Calculated properties

[DFT (LDA)] SnHgS2 [P-1]: average DOS within approximately ±0.2 eV of the Fermi level = 0.378 states/eV per atom